Computed values

formula; symmetry; method; mixing enthalpy with respect to Fd-3m MgAl2O4 and Fd-3m MgGa2O4 [meV atom⁻¹]
orthorhombic MgAlGaO4; Imma, No. 74; r2SCAN+D3(BJ)-ATM; 7.531